formula	symmetry	system	method	remark	result	experimental value
TaAl12	Im-3	-	DFT-PBE	-	longitudinal speed of sound in a polycrystal 5.517 km/s; transverse speed of sound in a polycrystal 2.486 km/s; elastic Debye temperature 322.4 K	-
Ti2CrN3	P-3m1	W substituting for Ti, 25% W	DFT-r2SCAN	-	density of states within about 0.4 eV of the Fermi level 0.371 states/eV per atom; spin polarisation near the Fermi level -8.73 %; net spin moment of the cell 5.176 μB; largest spin moment on one atom 2.768 μB	-
PbAlS2F	P4/mmm	neutral Pb-on-S antisite, 30-atom cell	DFT (LDA)	doubtful	net spin moment of the cell 0.365 μB; largest spin moment on one atom 0.122 μB	-
AlN	F-43m	(110) surface, 13.9 Å film	DFT-PBE	-	computed band gap 2.72 eV	bulk AlN (zincblende, F-43m): band gap 5.34 eV
Na4TaNb3O12	Im-3m, cubic	-	DFT-PBE	doubtful: it includes the strain energy of another functional's geometry	energy of formation -2.52 eV per atom	-
face-centered cubic Ba (111)	-	film 3.6 angstroms in thickness	WC	doubtful: it includes the strain energy of another functional's geometry	surface energy 0.37 J/m²	-
Fe3Pt	-	(111)-oriented film, film thickness ~9 Å	DFT-PBE	-	lattice constant a 5.282 Å; mean distance to the nearest neighbour 2.612 Å; height between the outermost atoms 6.461 Å	-
scheelite ZrGeO4 (001)	-	film 13.2 angstroms in thickness	optB88-vdW	-	electron affinity 3.85 eV	-
SnGeBi4Te8	Cm, monoclinic	2D form, 1 monolayer	rev-vdW-DF2	doubtful	electron affinity 5.12 eV	-
Fe2CoNi2 (110)	I4mm, tetragonal	film 3.5 angstroms in thickness	DFT-PBEsol	-	mean distance to the nearest neighbour 2.371 Å; distance between the film's outermost nuclei 1.748 Å; shortest distance between two atoms 2.292 Å	-
TaGe2	-	(0001)-oriented film, film thickness ~11 Å	DFT-PBEsol	-	work function 4.40 eV	-
Al2PAs	R3m, rhombohedral	-	DFT-HSE06	-	computed smallest direct gap 2.981 eV	-
Mg5ZnO6 (100)	C2/m, monoclinic	film 6.4 angstroms in thickness	DFT-PBEsol	-	computed smallest direct gap 3.039 eV	-
Sc2In	P63/mmc	-	DFT-PBEsol	-	volume 22.2 Å³ per atom	-
GaAs	-	neutral As interstitial (As_i), 32 atoms per supercell	RPBE	doubtful	net spin moment of the cell 0.926 μB	-
PtCoO2 (11-20)	R-3m, rhombohedral	film 8.6 angstroms in thickness	DFT-PBE	-	surface energy 1.56 J/m²	-
GeSi3C3Sn	Pmm2, orthorhombic	-	r2SCAN+rVV10	doubtful: it includes the strain energy of another functional's geometry	energy of formation 0.20 eV per atom	-
B1 LuS	-	-	PET-OMAD-S (machine-learned potential)	-	bulk modulus 117 GPa	-
InGaPAs	Pmm2, orthorhombic	-	DFT-r2SCAN	-	computed band gap 0.73 eV	-
3C-SiC (110)	F-43m, cubic	13.9 Å slab, dangling bonds saturated with H	DFT-PBE	-	ionization potential 5.08 eV	-
CuPt-ordered InAlP2	R3m	-	PET-MAD-S 1.6 (machine-learned potential)	-	volume 23.0 Å³ per atom	-
Cs3RbBr2I2	R-3m, rhombohedral	-	PET-MAD-S 1.6 (machine-learned potential)	-	volume 51.4 Å³ per atom	-
CoRuAl2 (110)	P4/mmm, tetragonal	film 10.3 angstroms in thickness	RPBE	-	work function 4.66 eV	-
Hf3ZrS4Se4	P3m1, trigonal	2D form, 2L	DFT (LDA)	doubtful	electron affinity 5.47 eV	-